Within r²SCAN+rVV10, MgCd2Te3 (space group Cc) is found to have a ρ_calc of 5.12 g/cc, an E_compound − E_competing phases of 2 meV per atom and a cohesive energy of 2.68 eV per atom.
Within DFT (r2SCAN), La2Pt8As (space group Amm2, No. 38) is found to have a ρ_calc of 15.17 g/cc, an E_compound − E_competing phases of -31 meV per atom, a cohesive energy of 6.05 eV per atom and a D(EF) of 0.41 per eV per atom.
Within r²SCAN+rVV10, TlTeI3 (space group P1) is found to have a ρ_calc of 5.73 g/cc, an E_compound − E_competing phases of 59 meV per atom and a cohesive energy of 2.17 eV per atom.
Hg4CdSe5 (space group I-4m2, No. 119) was studied in r²SCAN+rVV10, where its ρ_calc equals 7.53 g/cc, its E_compound − E_competing phases equals 22 meV per atom and its cohesive energy equals 2.11 eV per atom.
ZrGa4C4 (space group P-3m1, No. 164) was studied in DFT (r2SCAN), where its ρ_calc equals 6.22 g/cc, its E_compound − E_competing phases equals 348 meV per atom, its cohesive energy equals 5.16 eV per atom and its D(EF) equals 0.11 per eV per atom.
W17O47 (space group P2/m, No. 10) was studied in DFT (r2SCAN), where its ρ_calc equals 7.49 g/cc, its E_compound − E_competing phases equals -2 meV per atom, its cohesive energy equals 6.51 eV per atom and its D(EF) equals 0.17 per eV per atom.
Within DFT (r2SCAN), Ho4Ir7Ge6 (space group Im-3m) is found to have a ρ_calc of 14.05 g/cc, an E_compound − E_competing phases of -97 meV per atom and a D(EF) of 0.30 per eV per atom.
K2Cu3Ge5O14 (space group P-1, No. 2) was studied in r²SCAN+U, where its ρ_calc equals 4.37 g/cc and its E_compound − E_competing phases equals 16 meV per atom.
Ta4MoFe (space group P-3m1, No. 164) was studied in DFT (r2SCAN), where its ρ_calc equals 14.66 g/cc, its E_compound − E_competing phases equals 174 meV per atom, its cohesive energy equals 6.96 eV per atom and its D(EF) equals 0.93 per eV per atom.
LiZnF3 (space group R3c, No. 161) was studied in DFT (r2SCAN), where its ρ_calc equals 4.21 g/cc, its E_compound − E_competing phases equals 6 meV per atom and its cohesive energy equals 3.95 eV per atom.
ErTl (space group Cmcm, No. 63) was studied in DFT (r2SCAN), where its ρ_calc equals 11.27 g/cc, its E_compound − E_competing phases equals -15 meV per atom and its D(EF) equals 0.69 per eV per atom.
Within DFT (r2SCAN), tribarium silicate (space group I4/mcm, No. 140) is found to have a ρ_calc of 5.75 g/cc, an E_compound − E_competing phases of -5 meV per atom and a cohesive energy of 5.92 eV per atom.
SrGaTaO5 (space group C2/c, No. 15) was studied in DFT (r2SCAN), where its ρ_calc equals 6.36 g/cc, its E_compound − E_competing phases equals -5 meV per atom and its cohesive energy equals 6.30 eV per atom.
KGaSb4 (space group Pnma, No. 62) was studied in DFT (r2SCAN), where its ρ_calc equals 4.92 g/cc, its E_compound − E_competing phases equals -45 meV per atom and its cohesive energy equals 2.63 eV per atom.
Within DFT (r2SCAN), MAX-phase Zr2GaC is found to have a ρ_calc of 6.45 g/cc, an E_compound − E_competing phases of 38 meV per atom, a cohesive energy of 6.29 eV per atom and a D(EF) of 0.30 per eV per atom.
Within DFT (r2SCAN), Sc4AsSe3 (space group R-3m, No. 166) is found to have a ρ_calc of 4.99 g/cc, an E_compound − E_competing phases of 19 meV per atom, a cohesive energy of 5.10 eV per atom and a D(EF) of 0.51 per eV per atom.
Within r²SCAN+rVV10, K2Sn2S3 (space group I2_13, No. 199) is found to have a ρ_calc of 3.13 g/cc, an E_compound − E_competing phases of 46 meV per atom and a cohesive energy of 3.49 eV per atom.
Within DFT (r2SCAN), CaCuIn5 (space group P4/mmm, No. 123) is found to have a ρ_calc of 6.81 g/cc, an E_compound − E_competing phases of 33 meV per atom, a cohesive energy of 2.82 eV per atom and a D(EF) of 0.38 per eV per atom.
Be2PN3 (space group Cmc2_1, No. 36) was studied in DFT (r2SCAN), where its ρ_calc equals 3.22 g/cc, its E_compound − E_competing phases equals -166 meV per atom and its cohesive energy equals 5.38 eV per atom.
In the lab, ThC2 (C2/c) shows a density of 8.96 g/cm³ (monoclinic) and a cohesive energy of 7.35 eV per atom (monoclinic, atomization energy from thermochemical data at 298 K). Within DFT (r2SCAN), α-ThC2 (space group C2/c) is found to have a ρ_calc of 9.05 g/cc, an E_compound − E_competing phases of -77 meV per atom, a cohesive energy of 7.45 eV per atom and a D(EF) of 0.34 per eV per atom.
Within DFT (r2SCAN), WReCoB2 (space group Imm2) is found to have a ρ_calc of 15.01 g/cc, an E_compound − E_competing phases of 10 meV per atom, a cohesive energy of 6.88 eV per atom and a D(EF) of 0.44 per eV per atom.
Within DFT (r2SCAN), LiSrSb (space group Pnma) is found to have a ρ_calc of 4.35 g/cc, an E_compound − E_competing phases of -79 meV per atom and a cohesive energy of 3.11 eV per atom.
Within DFT (r2SCAN), olivine-type Mg2SiS4 is found to have a ρ_calc of 2.43 g/cc, an E_compound − E_competing phases of -44 meV per atom and a cohesive energy of 4.17 eV per atom.
Within DFT (r2SCAN), Zn4B6O12Se (space group I-43m, No. 217) is found to have a ρ_calc of 4.38 g/cc, an E_compound − E_competing phases of -17 meV per atom and a cohesive energy of 5.66 eV per atom.